Calculated properties

1. MgLiRbSe2 (#119): HSEsol calculated E_g (direct) 3.64 eV, density 3.58 g cm⁻³, signed distance to the hull of all other phases (positive above) -28 meV per atom